With transition-state theory on rev-vdW-DF2//r²SCAN+rVV10, we obtain for AlCl3 adsorbed on a full inhibitor layer of butanethiol (bound by BuSH → C4H9S* + ½ H2; 5.7 per nm²), less one molecule per cell, on Ru(0001) (clean surface) (1.57 nm² slab cell, gas phase at 10 Pa) (remark: not checked against measurements; with estimated vibrations) a log₁₀ of the equilibrium fractional surface coverage of the undissociated molecule at 250 °C, reactions excluded of 0.0.
Calculations on MoCl5 adsorbed on a full inhibitor layer of aniline (bound by aniline + OH* → C6H6N* + H2O; 4.5 per nm²), less one molecule per cell, on a-Al2O3 (7.2 OH/nm²) (1.11 nm² slab cell, gas phase at 10 Pa) with transition-state theory on HSE06-D3(BJ)//r²SCAN+rVV10 (remark: not checked against measurements; one patch of a glass that a learned potential made; the adsorbed precursor has a lower state, perhaps behind a barrier; the slab has a lower form; with estimated vibrations) yield a log₁₀ of the equilibrium fractional surface coverage of the undissociated molecule at 400 °C, reactions excluded of -8.0.
With transition-state theory on HSE06-D3(BJ)//r²SCAN+rVV10, we obtain for 1,2,4-triazole adsorbed on a-HfO2 (6.7 OH/nm²) (1.19 nm² slab cell, gas phase at 10 Pa) (remark: not checked against measurements; one patch of a glass that a learned potential made) a log₁₀ of the equilibrium fractional surface coverage of the undissociated molecule at 250 °C, reactions excluded of -0.1.
With transition-state theory on r²SCAN+rVV10, we obtain for tetrakis(dimethylamido)hafnium adsorbed on a full inhibitor layer of 2,2,6,6-tetramethyl-3,5-heptanedione (enol) (bound by Hthd + OH* → C11H19O2* + H2O; 1.4 per nm²) on a-SiO2 (4.1 OH/nm²) (1.45 nm² slab cell, gas phase at 10 Pa) (remark: not checked against measurements; one patch of a glass that a learned potential made; the reference layer relaxed to a lower form; the slab has a lower form; with estimated vibrations) a log₁₀ of the equilibrium fractional surface coverage of the undissociated molecule at 250 °C, reactions excluded of -7.5.